First-principles data

[DFT (r2SCAN)] ruthenium on the Al sublattice at the Σ3 (112)[11̄0] symmetric tilt grain boundary in RuAl with the CsCl structure, 4.59 solute atoms per nm²: nearest-neighbor Ru-Ru distance (shortest) = 2.55 Å, closest Ru-Al approach = 2.99 Å, QTAIM (Bader) atomic charge of the Ru solute = -0.07 e, extra boundary-normal displacement of the grains compared with the clean boundary (positive = expansion) = 0.07 Å
[rev-vdW-DF2//r²SCAN+rVV10] Cu₂O(100) with 5.6 bridging OH per 100 Å² (model for the native oxide on copper), reaction [C6H6N]* + MoCl5 → Cl* + [C6H6N]MoCl4 at a full inhibitor layer of aniline (bound by aniline + OH* → C6H6N* + H2O; 4.2 per nm²), less one molecule per cell,, 1.43 nm² cell (remark: not checked against measurements): reaction energy from the separated reactants to the adsorbed products = -0.49 eV, E(separated products) − E(separated reactants) = -0.43 eV
[rev-vdW-DF2] bilayer H-MoTe₂ with 3R-type AbA BcB stacking, under a vertical pressure of 8 GPa, sites lettered from the bottom, anions in capitals (remark: not checked against measurements; sensitive to the choice of valence shells): vdW gap d_vdW (atomic plane to atomic plane) = 2.854 Å
[r²SCAN+rVV10] Nb/N co-substituted polar orthorhombic Hf₀.₅Zr₀.₅O₂, Nb at 12.5% of the cation sublattice and N at 6.25% of the anion sublattice, stress-free, one quasi-random Hf14Zr14Nb4O60N4 cell, uniform polarization reversal with oxygen crossing the cation planes, through Pbcm (remark: not checked against measurements): ferroelectric switching energy barrier = 130.3 meV per formula unit, total energy change on polarization reversal with the dopant configuration frozen = 7.4 meV per formula unit, half the switched polarization along c = 66.7 μC/cm²
[PBE0-D3(BJ)/SMD//B3LYP-D4] HF₂⁻-induced Si–O bond scission in Si(OSiH₃)(CH₃)₂–OSiH₃ (low-k OSG cluster model) in aqueous solution, 3 further explicit waters, etchant at 1 mol/L, associative path (remark: this method missed its lab check; the change with temperature is unreliable): common logarithm of the transition-state theory (TST) rate per bond per second in 1 molar etchant at 80 °C = -1.6
[r²SCAN on a learned potential's geometries] one additional Cl atom incorporated in an amorphous Ti₃₅Si₂₂N₄₃ matrix, mean over cells (remark: the chain of hops may not join up in DFT; a learned potential made the glass): mean hop length along the easiest endless path = 1.3 Å
[PBEsol + Landauer transport] Si substituting for Mo at the asymmetric 60° grain boundary (-9 3 4)/(-5 -1 20) in C11b MoSi2, lowest arrangement found, 1.66 antisite atoms per nm² (remark: the same calculation in r2SCAN missed its lab check on pure metals' clean boundaries; sensitive to the cell, as the crystal has few channels): specific resistance = 47.9 fΩ m², mean electron reflectivity seen from the (9̄ 3 4) grain = 85.9 %, mean electron reflectivity seen from the (5̄ 1̄ 20) grain = 88.4 %, Landauer conductance per unit area = 0.01820 ×10¹⁵ S/m²
[DFT (r2SCAN)] amorphous In-Ga-Zn oxide (In:Ga:Zn = 3:1:2), O atom (bonded to 1 In, 1 Ga and 1 Zn; 2.76 Å from the defect) at an O vacancy holding two H (charge 0; as two H on metals; the missing O was bonded to 4 In; nearest metals In at 1.9 Å, In at 2.2 Å, In at 2.4 Å, In at 2.4 Å and Ga at 3.4 Å) (remark: such values missed their lab check; a learned potential made the glass): ¹⁷O QCC (C_Q) = 4.11 MHz, asymmetry parameter of the nuclear quadrupole interaction = 0.63